Calculated properties

crystal; symmetry; system; theory; result
NbCo3Ni3Al; Amm2; aluminum-site germanium, 1-in-4 replacement; DFT (r2SCAN); substitution energy 1.01 eV
CoPd2Se4; C2/m; -; r²SCAN+SOC; "electronic density of states near the Fermi level (within about 0.4 eV) 0.557 states/eV per atom; mixing enthalpy with respect to C2/m Pd3Se4 and C2/m Co3Se4 42.60 meV/atom"
TiSi2NbC4; P3m1; neutral niobium-on-titanium antisite, 32-atom supercell; DFT-PBEsol; electronic density of states near the Fermi level (within about 0.4 eV) 0.307 states/eV per atom
CdHg2Zn2Se5(100) slab; Imm2; thickness t = 6.2 Å; DFT (r2SCAN); E_surf 0.33 J/m²